DFT results

crystal  symmetry  case  method  remark  result
the reaction HI* + Br* → HBr* + I* on Mo(110) precovered with 6.2 I per nm²  -  1.12 nm² cell  harmonic transition-state theory on optB88-vdW//rev-vdW-DF2  the same calculation in rev-vdW-DF2 missed its lab check on clean surfaces' barriers; only an estimate, as no saddle converged  200 °C forward rate constant per site at unit coverages, log10(k/s⁻¹) -5.3; 300 °C forward rate constant per site at unit coverages, log10(k/s⁻¹) -2.2; 400 °C forward rate constant per site at unit coverages, log10(k/s⁻¹) 0.0; log10 of the reverse reaction rate per site in s⁻¹ at unit coverages and 300 °C -2.4
AlN(10-10), with one NH2 on each top Al and one H on each top N, after replacing 4.3 NH2 per nm² by F  -  reaction NH2(surface) + 1/2 F2(g) → F(surface) + 1/2 N2(g) + H2(g), periodic surface cell, 0.93 nm² in area  r2SCAN+rVV10  not checked against measurements  average reaction energy from zero to this coverage -3.17 eV
methylated amorphous SiO2 (a model of SiOCH), with 2.8 Si-CH3 and 1.4 OH per nm²  -  reaction O-H* + Ru(tmm)(CO)3 → O-Ru(CO)3(tmm·H)* (Ru(tmm)(CO)3 = tricarbonyl(trimethylenemethane)ruthenium) at a full inhibitor layer of (dimethylamino)dimethyl(3,3,3-trifluoropropyl)silane (bound by SiMe2(C2H4CF3)(NMe2) + H* → SiC5H10F3* + C2H7N; 0.7 per nm²), 1.45 nm² cell, gas at 10 Pa  transition-state theory on ωB97M-V//r2SCAN+rVV10  not checked against measurements; an unconfirmed saddle; includes a rearrangement of the surface; one patch of a glass that a learned potential made; the product can fall back, so it assumes a further step that takes 1 s; the slab may have a lower form; with estimated vibrations  log10 of the net turnover frequency in s⁻¹ at 150 °C, neglecting competing reactions -20.7; log10 of the net turnover frequency in s⁻¹ at 250 °C, neglecting competing reactions -18.5; log10 of the net turnover frequency in s⁻¹ at 350 °C, neglecting competing reactions -17.7
gas-phase dissociative ionization e⁻ + (SiMeCl2)2 → CH3SiCl2SiCl2CH2 + H⁺ + 2 e⁻  -  parent molecule: 1,1,2,2-tetrachloro-1,2-dimethyldisilane  r2SCAN-D4//ωB97X-D3(BJ)  not checked against measurements  thermodynamic threshold energy at 0 K 17.74 eV
C15 Al2Ca  Fd-3m  (110) top surface, current in that plane and perpendicular to [1-10], single crystal with fully diffuse surfaces  r2SCAN + a Boltzmann size-effect model  not checked against measurements; its bulk resistivity comes from a calculation that missed its lab check  295 K resistivity of a square nanowire, 5 nm × 5 nm cross-section 39.8 μΩ-cm; 295 K resistivity of a square nanowire, 10 nm × 10 nm cross-section 24.3 μΩ-cm; 295 K resistivity of a square nanowire, 20 nm × 20 nm cross-section 16.6 μΩ-cm
initially clean MgO(100) with 0.7 adsorbed HBr molecules per nm²  -  periodic surface cell, 1.41 nm² in area  r2SCAN+rVV10  -  mean Bader charge of added H bonded to 1 O 0.56 e; mean H-O bond length for added hydrogen bonded to 1 O 1.006 Å
low-density amorphous structure of InGaZnO4 at 4.75 grams per cubic centimetre  -  O atom (neighbours Ga at 1.83 Å (which has 3 O), In at 2.12 Å (5 O), In at 2.14 Å (6 O); 2.92 Å from the defect) at an O vacancy holding one H (charge 0; as H on metal; the missing O was bonded to 2 Ga and 1 Zn; nearest metals Zn at 1.7 Å, Ga at 1.7 Å, Ga at 2.7 Å, Ga at 3.6 Å and In at 3.8 Å)  LAK on r2SCAN geometries  a learned potential made the glass; it may ionize in a larger cell; this form is never the stable one in HSE06  s-projected atomic spin population (PAW sphere) 0.007 electrons; p-projected spin density integrated over the atomic PAW sphere 0.042 electrons
gas-phase reaction Zn(acac)2(NH2Me) → Zn(acac)2 + MeNH2  -  acac: acetylacetonato  PBE0-D3(BJ)  -  Zn-L bond length in the reactant (L = leaving ligand, bound through N) 2.109 Å; total Wiberg-Mayer bond order to the leaving ligand 0.20; relaxed force constant of the breaking bond 78 N/m; Bader charge of the leaving ligand in the reactant 0.13 e; electronic dissociation energy to unrelaxed fragments 111 kJ mol⁻¹
gaseous Ge(OMe)3  -  name: trimethoxogermanium  CCSD(T)//ωB97X-D3(BJ)  not checked against measurements  vertical ionisation energy (VIE) 8.18 eV; adiabatic ionisation potential (AIP) 6.96 eV; electron affinity (vertical) 1.64 eV; adiabatic EA 2.57 eV; vertical photodetachment energy of the anion 3.43 eV
an N dangling bond (backed by two Si and one Ga) near the interface of Si3N4 on the polar faces of GaN  -  1.1 Å into the amorphous Si3N4 from interface 1, the Ga face, (0001), of GaN against Si3N4, total charge 0, reaction: N-H + H′2 → N-H′ + HH′  RPBE  one path at one site in one model; not checked against measurements  barrier for the forward reaction 2.89 eV; reverse activation energy 2.89 eV; energy difference between final and initial states, E_f − Ei 0.00 eV
antipolar Pbca phase of Hf0.5Zr0.5O2 with 6.25% Ti substitution on the cation sublattice  -  -3% biaxial strain relative to the polar phase's (111) plane, lowest-energy orientation for this phase, one Hf15Zr15Ti2O64 SQS cell  DFT-LDA  not checked against measurements  shortest edge length of the pseudo-cubic unit cell 4.909 Å; middle pseudocubic lattice parameter 4.944 Å; longest pseudocubic lattice parameter 5.120 Å
CH2CH* decomposition to CH2* + CH* on an Si-terminated PtSi(011) slab with axes labelled so that b < a < c  -  -  harmonic transition-state theory on optB88-vdW//rev-vdW-DF2  the same calculation in rev-vdW-DF2 missed its lab check on barriers  200 °C forward rate constant, log10(k/s⁻¹) -10.9; 300 °C forward rate constant, log10(k/s⁻¹) -6.9; 400 °C forward rate constant, log10(k/s⁻¹) -4.1
gas-phase dissociation SnH3(SiMe3) → SnH2(SiMe3) + H  -  -  CCSD(T)//ωB97X-D3(BJ)  not checked against measurements  0 K bond dissociation energy 3.12 eV
GaN  -  Pd_Ga center, spin-polarized, total moment 3 μB at charge state 0 and 2 μB at charge state -1  DD-r2SCAN  -  (−/0) CTL above the VBM 2.25 eV; (−/0) CTL below the CBM 1.44 eV
amorphous HfSiO4  -  one Ar atom, at one cell's lowest site, centred 3.01 Å from the nearest atom of the undisturbed glass, closest contact Ar to O 3.07 Å  rev-vdW-DF2 on r2SCAN+rVV10 geometries  not checked against measurements; a learned potential made the glass  E_sol (vs. free gas, < 0 if bound) -0.17 eV
initially clean Cu(111) with 1.5 Cl atoms added per nm²  -  recoil ejection of CuCl from the surface, kick along the outward normal to the group CuCl as a whole with ligands that it shared with its neighbours, which has 9 Cu-Cu and 2 Cl-Cu bonds to the surface and whose Cu lies 1.84 Å below the highest atom, 0.66 nm² cell at 0 K, one trajectory after a recoil of 4.85 eV  r2SCAN molecular dynamics  -  height gain of the CuCl after 16.97 fs 0.510 Å; height gain of the CuCl after 35.24 fs 1.01 Å; height gain of the CuCl after 57.7 fs 1.56 Å; height gain of the CuCl after 81.33 fs 2.04 Å; height gain of the CuCl after 110.09 fs 2.53 Å; height gain of the CuCl after 150.28 fs 3.05 Å
amorphous In-Ga-Zn-O (In:Ga:Zn = 1:3:6)  -  O atom (bonded to 4 Zn at 1.92 to 2.14 Å), quenched sample no. 4, free of defects  r2SCAN with semicore states  such values missed their lab check; a learned potential made the glass  ¹⁷O quadrupole coupling C_Q (eQV_zz/h) -1.35 MHz
the gas-phase reaction AlCl2(OiPr) → AlCl2(OH) + propene  -  -  transition-state theory on r2SCAN-D4//PBE0-D3(BJ)  not checked against measurements  log10(k∞/s⁻¹) at 200 °C -11.2; log10(k∞/s⁻¹) at 300 °C -6.8; log10(k∞/s⁻¹) at 400 °C -3.7
polar orthorhombic (Pca21) HfO2 with Y on 6.25% of the cation sites and Ta on 6.25% of the cation sites  -  (001) film at -2% biaxial strain, one quasi-random Hf28Y2Ta2O64 cell, single domain, axis 1 the long one and 3 along the polarization as counted from fluorite  DFT-LDA  not checked against measurements  elastic tensor component C11 481 GPa; elastic tensor component C22 421 GPa; elastic tensor component C33 430 GPa; elastic tensor component C23 161 GPa; elastic tensor component C13 161 GPa; elastic tensor component C12 217 GPa
F⁺ + Os + 2e⁻ channel in the electron ionization of gas-phase OsF  -  -  CCSD(T)//ωB97X-D3(BJ)  not checked against measurements; includes a large, rough spin-orbit shift  thermodynamic threshold energy at 0 K 21.57 eV
amorphous In-Ga-Zn-O (In:Ga:Zn = 5:1:6)  -  O atom (of a hydroxyl; neighbours Zn at 2.06 Å (which has 4 O), Zn at 2.11 Å (4 O), In at 2.25 Å (6 O); H at 1.001 Å; 1.0 Å from the defect) at interstitial H (charge +1; as a hydroxyl; nearest metals Zn at 2.4 Å, Zn at 2.5 Å, In at 2.5 Å, Zn at 2.5 Å and Ga at 2.6 Å), 1 eV line broadening, absolute energy scale set by the measured peak of ZnO  r2SCAN with half a core hole  such values missed their lab check; a learned potential made the glass  rising-edge energy at 0.25 Mb in the O K-edge absorption spectrum 533.47 eV; O K-edge XAS centroid (528–548 eV) 540.03 eV; 1st peak energy in O K-XANES (of 2 peaks) 535.3 eV; O K-edge photoabsorption peak location (no. 2 of 2) 540.8 eV
the gas-phase reaction RuCpEt(CO)2 → RuCpH(CO)2 + C2H4  -  -  CCSD(T)//PBE0-D3(BJ)  not checked against measurements  298 K reaction enthalpy 61.9 kJ mol⁻¹
the gas-phase dissociative electron attachment e⁻ + Rh(CO)(NH3) → Rh(CO)⁻ + NH3  -  -  r2SCAN-D4//ωB97X-D3(BJ)  not checked against measurements  thermodynamic threshold energy at 0 K 0.01 eV
GeSi3  P-4m2  Be_Ge center, alloy with ordered site occupancies  hybrid DFT (HSE06)  -  shortest Be–Si bond length, q = -1 2.20 Å; Δr(Be) from the lattice site, q = -1 0.03 Å; shortest Be–Si bond length, q = -2 2.20 Å; Δr(Be) from the lattice site, q = -2 0.02 Å